Computed values

crystal	case	method	remark	stable charge with the Fermi level at the VBM of amorphous Si3N4 [e]	stable charge with the Fermi level at the CBM of amorphous Si3N4 [e]
N vacancy near the interface of SiO2 on Si3N4 (model 2)	1.2 Å from interface 2 in a-Si3N4, coordinated by 3 Si	r2SCAN meta-GGA	one site in one model; shallow levels aren't counted; the defect moves or rebonds away from this site	1	-1